{"compound": "ordered SnSSe0.75Te0.25", "space_group": "#6", "system": "neutral Li interstitial (Li_i), 24-atom simulation cell, with respect to the elemental phases", "method": "DFT (r2SCAN)", "remark": "doubtful: it includes the strain energy of another functional's geometry", "energy of formation [eV]": -1.86}